pristine (110) facet of GaP, reaction SbH3(g) → SbH2* + H* (dissociative adsorption; SbH2 goes to the Ga atom and H to the P atom) at two bonded surface atoms (bare Ga and bare P), 1.25 nm² supercell by r²SCAN+rVV10 => length of the newly formed Sb–Ga bond in the product 2.65 Å, length of the newly formed H–P bond in the product 1.42 Å